Computed values

1. Zr2FeNiSi2 (P-62m), no spin: r²SCAN volume 14.8 Å³/atom